Nb-Mo-Co-Al compound NbMoCoAl9 [P312, No. 149], zinc replacing aluminum (Zn(Al)) (site 3 of 4), 1 out of 27; DFT-r2SCAN; a-axis length: 4.888 angstrom; length of lattice vector c: 8.688 angstrom; mean dopant–neighbour distance over the 12 closest atoms: 2.784 angstrom; relative variation of the volume per atom: -0.160 %
Tl2ReCl6 (thallium rhenium chloride) [Fm-3m, No. 225], (111) face, slab thickness = 5.6 Å; DFT-r2SCAN (remark: not the ground state); CBM depth below vacuum: 4.48 eV
Fe-Pt-Pd compound Fe5PtPd4 [P4/mmm, No. 123], (110) face, slab thickness = 7.6 Å; PET-OMat-S (machine-learned potential); surface formation energy: 1.91 J/m^2
Al2Te3 (aluminum telluride) [I41md, No. 109], neutral tellurium vacancy (V(Te)) (3-fold site), 40-atom simulation cell, Te-rich chemical potentials; DFT-HSE06; defect formation energy: 2.98 eV
Mo2CrRuN4 (molybdenum chromium ruthenium nitride) [P-3m1, No. 164]; DFT-r2SCAN; calculated band gap: 0.00 eV
SrO3 (strontium oxide) [Aea2, No. 41], (100) face, slab thickness = 14.7 Å; DFT-HSE06; average nearest-neighbor distance ⟨dNN⟩: 1.695 angstrom; distance between the top and bottom atomic planes of the slab: 13.42 angstrom; closest atom–atom distance: 1.419 angstrom
Y8Si5As [I-4], neutral Si vacancy (site 1 of 2), 28-atom cell, from the pure elements; PET-MAD-S 1.6 (machine-learned potential); defect formation energy: 2.67 eV
MgHfRhGa [F-43m]; DFT-r2SCAN (remark: doubtful: the k-mesh, or the interpolation on it, may be too coarse); 589 nm reflectivity: 37.60 %; refractive index at a wavelength of 589 nm: 2.756; Im(ñ) at 589 nm: 1.887
VNb4O12 [P1]; r2SCAN+D3(BJ)-ATM; calculated E_gap (HOMO-LUMO): 1.036 eV
ZrPtSi (zirconium platinum silicide) [P63mc, No. 186], iron replacing platinum (Fe(Pt)), 1 out of 12; DFT-r2SCAN; average DOS within approximately ±0.4 eV of the Fermi level: 0.270 states/eV per atom
VIn7Se8 (vanadium indium selenide) [Cm, No. 8], two solute atoms far from each other; PBEsol+DMFT; long-time d-shell moment in the paramagnet (maximum over sites): 2.198 μB; largest instantaneous d-shell magnetic moment: 2.516 μB
Mo-Ni-Ga compound MoNi9Ga2 [P4/mmm, No. 123], neutral gallium on the molybdenum site (Ga(Mo)), relative to the pure elements, supercell of 48 atoms; DFT-PBEsol; defect formation energy: -1.02 eV